Computed values

r²SCAN+rVV10 run on P42/nmc-phase HfO2 with 3.12% O-site vacancies left uncompensated, lattice-matched to the (111) plane of the polar phase at 0% biaxial strain, in its own lowest-energy orientation, Hf32O62 supercell finished: V per cation = 32.97 Å³, average biaxial film stress σ_f (compressive negative) = 0.7 GPa
a mean-field microkinetic model on RPBE//rev-vdW-DF2 (worse than guessing on published processes) run on Mo growth on Mo(110) by thermal ALD, half-cycle A: Mo(C6H6)2, half-cycle B: H2O2, doses: 10 Pa for 2 s then 100 Pa for 10 s, with 5 s purges (remark: this model missed its lab check; the model has no sink for the precursor's carbon, so any that stays limits growth; saturation is unsure, as dense layers rebuild the surface; self-limited growth) finished: net areal density of Mo atoms added per cycle at 200 °C = 19 atoms/nm²
r²SCAN with HSE06 band edges run on GeSi3 (space group P-4m2), substitutional Ir impurity at the Si site, ordered alloy, Wyckoff 1c, site NN: 4 Si, d_avg = 2.36 Å (remark: unreliable, as a larger cell changes the relaxation energy greatly; this method missed its lab check on levels) finished: d_FC (hole capture, initial charge state 0) = 0.20 eV, mean phonon energy ħω for hole capture at q = 0 = 31 meV
HSE06 on r²SCAN+rVV10 geometries run on polar orthorhombic (Pca21) HfO2 with Lu on 3.12% of the cation sites and Nb on 3.12% of the cation sites, stress-free, one quasi-random Hf30LuNbO64 cell, lowest unconstrained path found for polarization reversal in 32 formula units (remark: not checked against measurements) finished: polarization switching barrier = 68.7 meV per formula unit
r2SCAN run on wurtzite Al0.67Sc0.33N doped with 8.33% Ga on the cation sites, cell and ions relaxed to zero stress, one Al28Sc16Ga4N48 SQS cell, single ferroelectric domain (remark: not checked against measurements) finished: e33 piezoelectric coefficient = 2.35 C/m2, e31 piezoelectric coefficient = -0.70 C/m2, e15 piezoelectric coefficient = -0.24 C/m2, clamped-film piezoelectric coefficient e31,f = -2.11 C/m2
HSE06 on r²SCAN geometries run on amorphous 1:1:2 indium-gallium-zinc oxide, In atom (neighbours O at 2.08, 2.11 and 2.15 Å; nearest metal Zn at 2.70 Å; 2.45 Å from the defect) with the most spin in its sphere at an O vacancy holding one H (charge 0; as H on metal; the missing O was bonded to 1 In, 1 Ga and 2 Zn; nearest metals Ga at 1.8 Å, Zn at 2.3 Å, In at 2.5 Å, Zn at 2.5 Å and Ga at 3.4 Å) (remark: a learned potential made the glass; this form is never the stable one in HSE06) finished: N_s↑ − N_s↓ in the atom's PAW sphere = 0.197 electrons, p-orbital spin population in the atom's PAW sphere = 0.093 electrons, l = 2 spin population in the atom's PAW augmentation sphere = 0.002 electrons
HSE06 (relaxed in HSE06) run on an O vacancy in amorphous In-Ga oxide (In:Ga = 1:2), 180-atom sample no. 4, Fermi level at the conduction band minimum, against ½O2 (remark: a learned potential made the glass; not checked against measurements) finished: formation energy E^f[X^q] of the lowest-energy site, q = 0 = 2.72 eV
rev-vdW-DF2//r²SCAN+rVV10 run on fluorinated w-ZnO(10-10) (11.9 F/nm²), reaction Zn(NMe2)* + F* + HNMe2(g) → Zn(NMe2)2* + HF(g) at a top Zn atom (originally bonded to 4 F and 1 O), 1.34 nm² surface cell (remark: not checked against measurements; the last uptake includes an O atom's return to its site; the surface is metastable, as it has a lower form) finished: reaction energy of the ligand's uptake = 0.20 eV